DFT (PBEsol) gives SrCoSeO6 (space group P312) a compression modulus of 118 GPa.